Calculations on an O atom (bonded to 2 In, 1 Ga and 1 Zn; 2.61 Å from the defect) at interstitial H (charge -1; as H on metal; nearest metals In at 1.8 Å, Zn at 2.7 Å, Zn at 2.7 Å, Ga at 2.9 Å and Ga at 3.3 Å) in a-InGaZnO4 (low density, 5.24 g/cc) with HSE06 on r²SCAN geometries (remark: such values missed their lab check; a learned potential made the glass; usually not the lowest form at this charge; the sign means little, as η is near 1) yield an electric quadrupole coupling constant C_Q of the O-17 nucleus of 2.62 MHz.